Computed values

Within PBEsol+DMFT, monoclinic iron(II,III) sulfide (space group No. 12) is found to have a largest lasting moment of a d shell in the paramagnet of 1.104 μB, a largest instantaneous moment of a d shell of 1.968 μB and a mass enhancement of the quasiparticles of 2.214.
Within PBEsol+DMFT, a cesium atom occupying a barium lattice site (site 1 of 2) in trigonal NaBa3Ru2O9 (space group No. 164) (site fraction 1/6) is found to have a largest lasting moment of a d shell in the paramagnet of 1.692 μB and a largest instantaneous moment of a d shell of 2.238 μB.
Ta2Nb5 (space group I4/mmm) was studied in PBEsol+DMFT, where its largest lasting moment of a d shell in the paramagnet equals 0.144 μB, its largest instantaneous moment of a d shell equals 1.747 μB and its mass enhancement of the quasiparticles equals 1.089.
tetragonal Hf2MoSi2 (space group No. 127) was studied in PBEsol+DMFT, where its largest lasting moment of a d shell in the paramagnet equals 0.071 μB, its largest instantaneous moment of a d shell equals 1.724 μB and its mass enhancement of the quasiparticles equals 1.055.